Simulation summary

Calculations on GeSiO4 (P21) with DFT (PBE) yield a lattice constant a of 5.077 Å, a lattice constant b of 5.115 Å, a lattice constant c of 7.147 Å, a density of 2.947 g/cm³, a β of the conventional cell of 90.27 ° and a mean distance from Si to its 4 nearest neighbours of 1.630 Å.
Calculations on monoclinic platinum nickel silicide PtNi3Si4 (#6) with DFT (PBEsol) yield a lattice constant a of 5.230 Å, a lattice constant b of 3.409 Å, a lattice constant c of 11.33 Å, a density of 7.949 g/cm³, a mean distance to the nearest neighbour of 2.305 Å and a β of the conventional cell of 90.11 °.
Calculations on Zn substituting for Al in YAl2N3 (Cmc21) (8.33% Zn) with DFT (PBEsol) yield a lattice constant a of 10.17 Å, a lattice constant b of 5.761 Å, a lattice constant c of 5.098 Å, a mean distance from the doped site to its 4 nearest neighbours of 2.016 Å and a change in volume per atom of 0.702 %.
With PBE+D3(BJ), we obtain for TaMo3S5Te3 (Pm) a lattice constant a of 5.733 Å, a lattice constant b of 3.214 Å and a lattice constant c of 13.04 Å.